Formula; System; Method; Remark; Zn 2p BE shift vs. mean Zn BE of the defect-free film [eV]
low-density a-InGaZnO4 model with ρ = 5.24 g·cm⁻³; "Zn atom (neighbours O at 1.91, 1.96, 2.00 and 2.29 Å; nearest metal Zn at 2.97 Å; 1.93 Å from the defect) at an O vacancy (charge +2; the missing O was bonded to 1 Ga and 2 Zn; nearest metals Zn at 1.9 Å, Zn at 2.0 Å, Ga at 2.2 Å, Zn at 3.3 Å and Ga at 3.5 Å)"; r2SCAN ΔSCF; "not checked against measurements; a learned potential made the glass; without the cell's charged background, about 0.2 eV higher per unit of positive charge"; 0.52